According to optB86b-vdW on r2SCAN geometries, dissolved Fe in hexagonal tantalum nitride (P-62m, hexagonal) (chemical potentials bounded by the elemental phases or spontaneous vacancy formation, competing compounds not considered) (remark: the same calculation in r2SCAN missed its lab check; may not be converged with the cell's size; this route is in doubt) has an equilibrium activation energy of diffusion by Ta vacancies, from its most stable site (Ta-rich) of 6.58 eV and an equilibrium activation energy of diffusion by Ta vacancies, from its most stable site (N-rich) of 3.90 eV.